Calculated properties

Within r2SCAN, the bcc W(110) / fcc Al(111) junction (listed from the bottom up, matched at 14:15 surface cells, strained by up to 1.6%, each crystal's close-packed rows turned from the last one's by 11°) (remark: an idealized interface) is found to have a d_interlayer (bottom W/top Al) of 2.13 Å and a minimum interatomic distance d_min between the lower W slab and the upper Al slab of 2.61 Å.
an isolated neutral He–Sc atom pair (state: lowest found, energy reference: free atoms) was studied in scalar-relativistic Hartree-Fock (remark: not checked against measurements), where its pair interaction energy at an interatomic distance of 1.2 Å equals 8.035 eV, its pair interaction energy at an interatomic distance of 1.3 Å equals 5.475 eV, its pair interaction energy at an interatomic distance of 1.4 Å equals 3.775 eV, its pair interaction energy at an interatomic distance of 1.5 Å equals 2.661 eV, its pair interaction energy at an interatomic distance of 1.6 Å equals 1.937 eV and its pair interaction energy at an interatomic distance of 1.8 Å equals 1.153 eV.